Computed values

Crystal	Space group	Case	Theory	Remark	Result
KHfReO6	P4/nmm	-	r2SCAN	-	ΔH<sub>f</sub> -2.46 eV atom⁻¹
triclinic Pb<sub>2</sub>PO<sub>4</sub>I	No. 2	-	the learned potential PET-MAD, at its own relaxed structure and not DFT's	-	equilibrium volume predicted by a machine-learned interatomic potential 20.07 Å³/atom; MLIP formation energy (MLIP-relaxed structures) -1.835 eV atom⁻¹; ML-potential decomposition energy (negative if stable, all structures relaxed with the same potential) 8 meV per atom
tetragonal Ba<sub>2</sub>AgMoO<sub>6</sub>	No. 128	-	r2SCAN+U	the magnetic order is undecided	net magnetization 0.00 Bohr magnetons per atom
tetragonal Li<sub>6</sub>Mn<sub>3</sub>O<sub>2</sub>F<sub>8</sub>	No. 115	-	r2SCAN+U	-	volume 10.0 Å³/atom
cubic SrMn<sub>3</sub>O<sub>4</sub>	No. 221	-	r2SCAN	-	largest atomic magnetic moment 4.30 Bohr magnetons; μ_0M_s 0.00 T; energy of the lowest non-ferromagnetic order relative to the ferromagnetic state -55 meV per magnetic atom
tetragonal Rb<sub>4</sub>Ag<sub>2</sub>Ti<sub>3</sub>F<sub>20</sub>	No. 119	-	r2SCAN+U	-	net magnetization 0.00 Bohr magnetons per atom
hexagonal Ba<sub>3</sub>Ir(CN)<sub>3</sub>	No. 176	-	r2SCAN	-	ΔH<sub>f</sub> -0.78 eV atom⁻¹
orthorhombic Pb<sub>2</sub>TiSiO<sub>6</sub>	No. 31	-	r2SCAN	-	ΔH<sub>f</sub> -2.38 eV atom⁻¹
hexagonal ScPtSi	No. 189	compare: structure	RPBE	-	electronic band gap from the Hammer–Hansen–Nørskov (RPBE) functional 0.00 eV
orthorhombic AgTiVS<sub>4</sub>	No. 74	-	r2SCAN	-	volume 19.4 Å³/atom
monoclinic LiCoP<sub>3</sub>O<sub>9</sub>	No. 4	-	r2SCAN+U	the magnetic order is undecided	net magnetization 0.21 Bohr magnetons per atom
zircon-type scandium orthovanadate	No. 141	-	PBE	-	ΔH<sub>f</sub> -2.89 eV atom⁻¹
tetragonal MnRuAl	No. 99	-	r2SCAN	-	mass density 7.42 g/cc; decomposition energy (negative if stable) 54 meV per atom; cohesive energy per atom 4.84 eV atom⁻¹; D(E<sub>F</sub>) 0.39 per eV per atom
orthorhombic Pr<sub>2</sub>Co<sub>2</sub>SiC	No. 71	-	r2SCAN	4f moments left out	net magnetization 0.00 Bohr magnetons per atom
Ta2VCo	Amm2	-	r2SCAN	-	mass density 13.11 g/cc; decomposition energy (negative if stable) 71 meV per atom; cohesive energy per atom 6.43 eV atom⁻¹; D(E<sub>F</sub>) 0.86 per eV per atom
trigonal PbBr<sub>2</sub> (lead dibromide)	No. 164	-	HSEsol	-	net magnetization 0.00 Bohr magnetons per atom